First-principles data

When ordered Ge$_{0.5}$Si$_{2.5}$N$_4$ (I$\bar{4}$) ((001) in-plane biaxial strain of +3%) is calculated with PBE, the mean in-plane normal stress in the tension-positive convention is 10.39 GPa.

We ran PBEsol on Ge$_2$ZrSiN$_4$ (I$\bar{4}$) and found that its density of states within about 0.2 eV of the Fermi energy is 0.244 states/eV per atom.

When CsBiZr$_2$O$_6$ (P4/mmm) is calculated with optB88-vdW, the electron band mass is 0.39 mₑ.

When TiRu$_2$IrO$_8$ (Pmmm) is calculated with SevenNet-0 (machine-learned potential), the average volume per atom is 11 A^3/atom.

We ran LAK on NbMoS4 (Pm) (remark: doubtful: it includes the strain energy of another functional's geometry) and found that its formation energy per atom is -1.0 eV per atom.

We ran SevenNet-l3i5 (machine-learned potential) on LaTiBiO6 (P312) and found that its lowest optical phonon frequency at Γ (imaginary shown as negative) is 77.07 1/cm.

We ran r2SCAN on FeOF (Pmn2$_1$) (biaxially strained by -3.6% in the (001) plane, cell otherwise fixed) and found that its largest on-site spin moment is 3.928 Bohr magnetons and its mean in-plane normal stress in the tension-positive convention is -13.49 GPa. Measurements on unstrained FeOF (P42/mnm) find an ordered moment of 4.8 μB (for Fe, 4.2 K).

We ran SCAN on SrAg$_4$PBi (R3m) and found that its density of states within about 0.2 eV of the Fermi energy is 0.177 states/eV per atom.

We ran r2SCAN on Ge$_3$As$_4$ (I$\bar{4}$3d) and found that its average volume per atom is 23 A^3/atom.

We ran SevenNet-0+D3(BJ) (machine-learned potential) on InGaSeTe (P$\bar{6}$m2) and found that its formation energy per atom is -0.4 eV per atom.

When TaRuIrCo (Pmmm) (uniaxially strained by +1.2% along [010]) is calculated with PBE, the d$_{max}$ from Co to its first coordination shell is 2.733 Å and the ⟨ε$_⊥$⟩ is -0.371 %.

When hcp Ag (P63/mmc) is calculated with PBE, the lowest optical phonon frequency at Γ (imaginary shown as negative) is 57.96 1/cm.

We ran r2SCAN on cubic Heusler Ni$_2$MnGa and found that its density of states within about 0.2 eV of the Fermi energy is 0.677 states/eV per atom, its Fermi velocity averaged over the Fermi surface is 4.366 10⁵ m/s, its near-E$_F$ spin polarization is -48.00 % and its largest on-site spin moment is 3.694 Bohr magnetons. In the lab, it shows an ordered moment of 2.74 μB (L2_1, for Mn, extrapolated to 0 K, polarised neutron scattering).

We ran SevenNet-0 (machine-learned potential) on ZrCoP (F$\bar{4}$3m) and found that its average volume per atom is 16 A^3/atom.

We ran PBE on TaO$_2$F (P4$_2$/mmc) ((001) in-plane biaxial strain of +1.5%) and found that its average volume per atom is 16 A^3/atom.

When AuAg2 (Fm-3m) is calculated with PBE, the average volume per atom is 22 A^3/atom.